{"formula": "K2Ti(OH)6", "sg": "R-3", "xc": "r2SCAN+rVV10", "electron DOS mass mde [m_0]": 41, "effective DOS Nc (T = 300 K) [per cm³]": 6.5e+21, "splitting between the lowest and second-lowest conduction bands [eV]": 0.29, "effective hole mass [m_0]": 6.2, "hole DOS mass mdh [m_0]": 5.7, "valence-band effective DOS at 300 K [per cm³]": 3.4e+20}
{"formula": "SrNiAl4", "sg": "Pmma", "xc": "r²SCAN", "reflectivity (450 nm) [%]": 61, "reflectivity (550 nm) [%]": 58, "reflectivity (633 nm) [%]": 58, "reflectivity (650 nm) [%]": 58}
{"formula": "AuCl6K2Tl", "sg": "P-1", "xc": "r2SCAN+rVV10 shifted to the HSE06 gap", "589 nm index of refraction with vibration direction nearly normal to (001)": 2.39, "RI at 589 nm (vibration direction 29° from a)": 2.29, "real part of the refractive index at 589 nm with the electric field 54° off the b axis": 3.79}
{"formula": "FeGa5Rh6", "sg": "Cmmm", "xc": "r²SCAN", "Bader partial charge averaged over Fe sites [e]": 0.75, "Bader partial charge averaged over Rh sites [e]": -0.67, "Bader partial charge averaged over Ga sites [e]": 0.65}
{"formula": "Pd4AuBi2", "sg": "C2/m", "xc": "r²SCAN", "DOS at EF [per eV per atom]": 0.45}
{"formula": "Cs4F10Ni3", "sg": "Cmce", "xc": "r2SCAN+U", "Pugh's ductility index (B/G)": 2.24, "longitudinal wave velocity [km s⁻¹]": 3.59, "sound velocity vT (shear mode) [km s⁻¹]": 1.90, "average elastic wave velocity vm [km s⁻¹]": 2.12, "characteristic Debye temperature Θ [K]": 242, "theoretical minimum κL [W/(m K)]": 0.60}
{"formula": "Al5CuLaPd", "sg": "Imm2", "xc": "r²SCAN", "ρλ along the worst axis [×10⁻¹⁶ Ω m²]": 20.7}
{"formula": "Ca2Zn(PO4)2·2H2O", "sg": "P-1", "xc": "HSE06", "calculated min. direct gap [eV]": 7.18, "calculated band-gap energy (incl. SOC) [eV]": 6.85}